{"formula": "GaTi₈N₄", "sg": "I4/m", "case": "Cᵢ", "xc": "r²SCAN", "change of the cell's net moment with one C atom added [μB]": 0.00}